Computed values

SiH2CH3 adsorbed on the Si-terminated CoSi2(111) surface pre-covered by 5.4 Co nm⁻², 1.12 nm² cell; rev-vdW-DF2; Si–H bond distance in the adsorbate: 1.69 Å
SiH4 adsorbed on the Si-terminated NiSi2(111) surface pre-covered by 7.8 Cl nm⁻², 1.15 nm² cell; rev-vdW-DF2; Si–H bond distance in the adsorbate: 1.49 Å